Calculated properties

- CuKS (Cmcm), light: 450, lifetime: 1, gap: HSE06, bands: semilocal: a photovoltaic cell's simulation (drift-diffusion, with HSE06's gap and AMSET on r2SCAN's bands) PCE under a 450 nm laser 66.8 %, V_oc under 450 nm laser irradiation 2.13 V, short-circuit responsivity under a 450 nm laser 354 mA/W, FF under 450 nm laser irradiation 89 %
- CaIn3Ge4 (Pc): r2SCAN meta-GGA cell volume per atom 25 Å³ per atom
- NbRuSr2O6 (I4_122): r2SCAN meta-GGA cell volume per atom 13 Å³ per atom
- PdMnGe2 (Pmn2_1): r2SCAN meta-GGA net magnetization 0.7 Bohr magnetons per atom
- MoCrNi6 (P4/mmm), double counting: fixed, bands: r2scan, kelvin: 600: r2SCAN+DMFT at 600 K with a fixed double counting, paramagnetic energy gap from paramagnetic DMFT 0.0 eV, instantaneous local moment (DFT+DMFT) 2.86 μ_B
- LiMg2Cr8GaC4 (Ama2): r2SCAN meta-GGA cell volume per atom 12 Å³ per atom
- KCs5AsI3 (P4/nmm): r2SCAN meta-GGA calculated E_g 1.0 eV
- ReRuO6 (R-3): r2SCAN meta-GGA net magnetization 0.0 Bohr magnetons per atom